Computed values

- TiHfC (R3m, no. 160): r2SCAN+D3(BJ) theoretical VBM–CBM gap 0.0 eV